Simulation summary

formula; case; functional; remark; result
anatase TiO2 supercell of 8 formula units with 2 Sb substituting for Ti and 2 N for O; Pmm2 symmetry, lowest in energy of the configurations tested, relaxed at zero stress, axes as in ideal anatase (a ≤ b); PBEsol on r²SCAN+rVV10 geometries; not checked against measurements; "avg. N Born effective charge (BEC, aa component) -2.71 e; mean N BEC along b -1.39 e; mean N Born charge Z* parallel to the c axis -2.96 e; avg. O Born effective charge (BEC, aa component) -3.06 e; mean O BEC along b -3.13 e; mean O Born charge Z* parallel to the c axis -2.76 e"
the reaction Co(iPr-amd)* + H* → Co* + HiPr-amd* on Co(0001); HiPr-amd: N,N'-diisopropylacetamidine, iPr-amd: N,N'-diisopropylacetamidinate; rev-vdW-DF2; "this method missed its lab check; the saddle is only one stage's, and another may be higher; DFT didn't follow the whole path"; activation energy relative to the separately adsorbed reactants 1.57 eV